Computed values

Calculations on the reaction Al(CF3COO)2* + F* + CF3COOH(g) → Al(CF3COO)3* + HF(g) at a top Al atom (originally bonded to 3 O and 3 F) on fluorinated α-Al2O3(0001) with 15.3 F/nm² (cell area 1.37 nm²) with ωB97M-V//r2SCAN+rVV10 (remark: not checked against measurements; a state may be metastable) yield a reaction energy of the ligand's uptake of -0.50 eV. With ωB97X-D3(BJ), we obtain for the transition state of the gas-phase protolysis Al(C2H5)3 + PH3 → Al(C2H5)2(PH2) + C2H6 (singlet path) a Al-C distance (breaking bond) of 2.10 Å, a Al-C Mayer bond order (breaking bond) of 0.67, a H-P distance (breaking bond) of 1.74 Å, a H-P Mayer bond order (breaking bond) of 0.47, a Al-P distance (forming bond) of 2.50 Å and a Al-P Mayer bond order (forming bond) of 0.53. Calculations on an O atom (of a hydroxyl; neighbours Ga at 1.89 Å (which has 4 O), Ga at 1.92 Å (4 O); H at 0.982 Å; 0.98 Å from the defect) at interstitial H (charge +1; as a hydroxyl; nearest metals Ga at 2.4 Å, Ga at 2.5 Å, Ga at 2.6 Å, Zn at 2.9 Å and Zn at 3.1 Å) in Ga-Zn-O in the amorphous phase (Ga:Zn at. ratio 1:1) with LAK with a full core hole on r2SCAN geometries (remark: such values missed their lab check; a learned potential made the glass; includes a lasting rearrangement of the glass) yield a shift of the onset of the O K-edge absorption (relative to the same atom without the defect) of 1.41 eV and a shift of the centroid of the O K-edge absorption (relative to the same atom without the defect) of 0.95 eV. Calculations on the band of the Si-O stretch of OH bonded to Al and Si (mixed with the Al-O stretch of OH bonded to Al; one mode per cell) at the reacting site after the step Al-O-H* + Hf(NMe2)4 → Al-O-Hf(NMe2)3* + HNMe2 (earlier: AlMe3 monomer binds at O-H and loses Me as CH4, then H2O replaces the grafted group's Me with OH, releasing CH4 (twice)) on hydroxylated α-cristobalite SiO2(101) (single silanols, 4.9 OH/nm²) (simulation cell of 1.6 nm²) with r2SCAN+rVV10 (remark: such values missed their lab check in r2SCAN+rVV10; the product may have lower forms; less sure, as it couples to atoms that were held) yield a harmonic wavenumber of 819 cm-1 and a harmonic wavenumber with D in place of H of 803 cm-1. With LC-ωPBE-D3(BJ)/SMD//B3LYP-D4, we obtain for the aqueous reaction Si(NH2)F2-N(SiH3)2 + H2F3⁻ (Si–N scission, SiN_x cluster model) (3 extra explicit H2O, [etchant] = 1 M, associative pathway) (remark: this method missed its lab check; ωB97M-V's Si-N barriers are far below those from measured etch rates) a Gibbs energy barrier at 25 °C (largest rise from the reactants or any minimum reached first) of 41.1 kJ/mol and a log10 of the Eyring rate per bond in s⁻¹ (25 °C, 1 mol/L of etchant) of 5.6. With DD-PBE0 on HSE06 geometries, we obtain for a Fe_{Ge} center in rutile germanium oxide [#136] (charge 0, spin 1, about D2h symmetry, nucleus: O with 1 Fe at 1.88 Å and 2 Ge at 1.89 Å, 1.88 Å from the atom with the most spin, mean of 2 alike) an isotropic ¹⁷O hyperfine coupling a of 1.04 MHz, an axial ¹⁷O hyperfine coupling b (A∥ = a + 2b) of -3.68 MHz, a quadrupole coupling eQVzz/h of ¹⁷O of 8.39 MHz and a net spin on the atom (in its Voronoi cell) of 0.012 electrons. With LAK on r2SCAN geometries, we obtain for an O atom (bonded to 3 In and 1 Zn; 3.93 Å from the defect) at an O vacancy holding two H (charge +2; as one H on metal and a hydroxyl; the missing O was bonded to 1 In and 3 Zn; nearest metals Zn at 1.9 Å, Zn at 2.0 Å, In at 2.2 Å, Zn at 2.2 Å and Zn at 2.8 Å) in amorphous In-Zn oxide (In:Zn = 1:2) (remark: such values missed their lab check; a learned potential made the glass; the sign means little, as η is near 1) a quadrupole coupling C_Q of ¹⁷O of 2.51 MHz. With r2SCAN ΔSCF on r2SCAN+rVV10 geometries, we obtain for a surface N atom (bonded to 2 H and Al, and to Si of the adsorbate; 0.1 Å above the adsorbate-free surface's top heavy atom; one of 2 alike) beside intact adsorbed SiCl4 on (10-10)-oriented AlN whose outermost Al atoms each carry one NH2 and whose outermost N atoms each carry one H (adsorbed at a surface density of 1.08 × 10¹⁴ per cm²) (remark: its lab check passed, but had no case like this) a core-level N 1s binding energy (from the vacuum level of the adsorbate-free surface, calibrated to one measured line) of 403.08 eV, a core-level N 1s binding-energy shift (relative to the substrate's own line) of 2.21 eV, an initial-state part of the N 1s shift (relative to the substrate's own line) of 1.34 eV and a final-state (screening) part of the N 1s shift (relative to the substrate's own line) of 0.87 eV. Calculations on an ordered monolayer of the thiol C18H38S (R-SH → RS* + ½ H2, R = octadecyl) on clean (110) facet of NiAl (4.33 × 10¹⁴ molecules/cm², 1 per cell) with rev-vdW-DF2 (remark: this kind of calculation missed its lab check; such changes were mostly too negative) yield a change in work function on coating of -1.67 eV. Calculations on the (C_{O} + La_{Hf}) complex in monoclinic hafnium dioxide [#14] (charge -2, spin 1/2, on the O site with 4 Hf at a mean 2.20 Å, about C1 symmetry, nucleus: C with 3 Hf at 2.15 to 2.20 Å and 1 La at 2.37 Å, part of the defect and with the most spin) with hybrid DFT (HSE06) yield a principal ¹³C hyperfine value (smallest in size) of -23.3 MHz, a principal ¹³C hyperfine value (middle in size) of -24.4 MHz, a principal ¹³C hyperfine value (largest in size) of 155 MHz and a core-polarization part of the isotropic ¹³C hyperfine coupling of -69.5 MHz. Calculations on SiH3CH3(ads) on the mixed Si–Ti termination of C54-TiSi2(131) (unit cell edges a < b < c) with rev-vdW-DF2 (remark: this method missed its lab check on binding energies) yield a harmonic free energy of adsorption at 10 Pa (200 °C) of 0.01 eV, a harmonic free energy of adsorption at 10 Pa (300 °C) of 0.26 eV and a harmonic free energy of adsorption at 10 Pa (400 °C) of 0.50 eV. Calculations on gaseous HfCl4(NCMe)⁻ (doublet, rearranged, anion of: (acetonitrile)tetrachlorohafnium) with ωB97X-D3(BJ) yield a shortest Hf-Cl distance of 2.387 Å and a Hf-N distance of 2.288 Å. With PBE0-D3(BJ) on r2SCAN+rVV10 geometries, we obtain for the reaction Si-Si + H2 → Si-H + H-Si of one molecule with one Si-Si bond in silicon-rich hydrogenated amorphous silicon nitride (SiN:H) with 13% H (modelled as Si52N56H16) (at one 2.6 Å bond picked for a low transition state, with the attacked Si bonded to 2 N and 2 Si, and the leaving Si to 1 N and 3 Si at angles of 109°, 112° and 126° to the bond) (remark: the glass is a bond-switching model) a calculated gap of the cell at Γ (before the molecule comes) of 4.08 eV, a calculated gap of the cell at Γ (with the molecule beside it, before it reacts) of 4.07 eV, a calculated gap of the cell at Γ (at the transition state) of 3.67 eV and a calculated gap of the cell at Γ (in the product) of 4.23 eV. With HSE06 on r2SCAN geometries, we obtain for an O atom (bonded to 1 In and 2 Ga; 3.22 Å from the defect) at an O vacancy holding one H (charge +1; as H on metal; the missing O was bonded to 2 In and 1 Ga; nearest metals Ga at 1.9 Å, In at 2.1 Å, In at 2.4 Å, Ga at 3.0 Å and In at 3.1 Å) in amorphous In-Ga oxide (In:Ga = 2:1) (remark: such values missed their lab check; a learned potential made the glass) a quadrupole coupling C_Q of ¹⁷O of 4.90 MHz. Calculations on an O atom (bonded to 1 Ga and 3 Zn; 3.68 Å from the defect) at interstitial H (charge +1; as a hydroxyl; nearest metals Zn at 2.4 Å, Zn at 2.5 Å, Zn at 2.5 Å, Zn at 2.6 Å and Zn at 2.8 Å) in Ga-Zn-O in the amorphous phase (Ga:Zn at. ratio 1:5) with HSE06 on r2SCAN geometries (remark: such values missed their lab check; a learned potential made the glass; includes a lasting rearrangement of the glass) yield a quadrupole coupling C_Q of ¹⁷O of 1.79 MHz. With BEEF-vdW on rescaled rev-vdW-DF2 geometries, we obtain for outward diffusion of B at the Si/Ti-terminated TiSi(210) surface (axes b < c < a, 1.0 B atoms/nm², from its most stable site 2.15 to 4.3 Å deep to that up to 2.15 Å deep) (remark: not checked against measurements) an overall barrier (without zero-point energy) of 1.86 eV. Calculations on an added Al atom (bonded to 1 O at 1.70 Å and 2 Si at 2.38 Å; 0.7 Å into the Si from the Si/SiO2 interface at the channel's upper face) at a Si dangling bond (backed by two Si and one O) with Al in place of the Si (charge 0; 0.7 Å into the Si from the Si/SiO2 interface at the channel's upper face) in a stack of HfO2 on Si(001) with an interfacial SiO2 layer with r2SCAN ΔSCF on HSE06 geometries (remark: atoms' shifts narrowly missed their lab check; one small model of the interface) yield a core-level Al 2p binding energy (from the valence band maximum of Si, calibrated to one measured line) of 73.34 eV. With DFT-LDA, we obtain for Ca/W co-doped tetragonal Hf0.5Zr0.5O2 (P42/nmc) with 3.12% Ca and 3.12% W on the cation sites (cell and ions relaxed to zero stress, single Hf15Zr15CaWO64 SQS cell) (remark: the same calculation in r2SCAN+rVV10 missed its lab check) an energy relative to the polar Pca21 phase of 24.8 meV per formula unit. Calculations on one K atom on free-standing monolayer 1H-MoS2 with O in place of both S atoms of one column (at the transition state for passing through) with r2SCAN+rVV10 yield a distance from the sheet's mid-plane of 0.00 Å, a Bader charge of K of 0.67 e, a Hirshfeld moment of K of 0.04 μB, a net spin moment of 1 μB, a shortest K-O distance of 2.26 Å and a shortest K-Mo distance of 2.31 Å. Calculations on Fd-3m diamond doped to a level of 1.4×10²¹/cm³ by replacing 0.781% of its C with Ge (non-SOC calculation, ordered array of neutral impurities, host at its undoped r2SCAN lattice constants) with DFT (r2SCAN) (remark: not checked against measurements) yield a band velocity relative to the undoped band's (corrected for the array's band folding, conduction band, at the level that one electron per dopant would reach) of 1, a spectral weight kept by the unfolded band (conduction band, at the level that one electron per dopant would reach) of 93 %, a share of the band on Ge (conduction band, at the level that one electron per dopant would reach) of 1.3 % and a share of the band on the replaced atom before doping (conduction band, at the level that one electron per dopant would reach) of 0.8 %. Calculations on an Al atom (bonded to 4 O at 1.71 to 1.86 Å; 4.5 Å from the defect's centre; 3.2 Å into the amorphous Al2O3 from the interface) at a Si dangling bond (backed by two Si and one O) (charge 0; spin moment 1 μB; 0.6 Å into the Si from the interface) in a stack of Al2O3/Si(001) with HSE06 ΔSCF (remark: atoms' shifts narrowly missed their lab check; one small model of the interface; the mean of any spin-split line; the frozen core made Al's shifts 12% off in test molecules) yield a core-level Al 2p binding-energy shift (relative to the mean line inside the amorphous Al2O3 without the defect) of -0.78 eV. Calculations on the (La_{Zr} + Ta_{Hf}) complex in HfZrO4 (hafnium zirconate) [#7] (polar orthorhombic phase, Hf and Zr in alternate (001) planes, charge -1, spin 1/2, about C1 symmetry, nucleus: Ta with 7 O at 1.93 to 2.30 Å, part of the defect and with the most spin) with DD-PBE0 on HSE06 geometries (remark: transition-metal guests' couplings missed their lab check; the orbital term is left out, and may be large; the isotropic part lacks core polarization) yield an axial ¹⁸¹Ta hyperfine coupling b (A∥ = a + 2b) of -73.1 MHz. Calculations on a Si atom (bonded to 1 H at 1.49 Å and 3 O at 1.60 to 1.63 Å; bonded to the added H; 1.3 Å into the amorphous SiO2 from the interface) at an O vacancy with added H (charge +1; at the interface) in a stack of amorphous HfO2 on an amorphous SiO2 substrate with PBEsol ΔSCF on HSE06 geometries (remark: atoms' shifts narrowly missed their lab check; one small model of the interface; the frozen core made Si's shifts 12% too large in test molecules) yield a core-level Si 2p binding-energy shift (relative to the mean line inside the amorphous SiO2 without the defect) of 0.26 eV, an initial-state part of the Si 2p shift (relative to the mean line inside the amorphous SiO2 without the defect) of 0.61 eV and a final-state (screening) part of the Si 2p shift (relative to the mean line inside the amorphous SiO2 without the defect) of -0.35 eV. With DFT (r2SCAN), we obtain for an O atom (bonded to 3 Ga; 3.01 Å from the defect) at an O vacancy holding two H (charge +2; as one H on metal and a hydroxyl; the missing O was bonded to 2 Ga and 1 Zn; nearest metals Ga at 1.8 Å, Ga at 2.1 Å, Zn at 2.5 Å, Ga at 2.9 Å and Ga at 3.1 Å) in Ga-Zn-O in the amorphous phase (Ga:Zn at. ratio 5:1) (remark: such values missed their lab check; a learned potential made the glass) a quadrupole coupling C_Q of ¹⁷O of 5.97 MHz and a field-gradient asymmetry η of 0.33.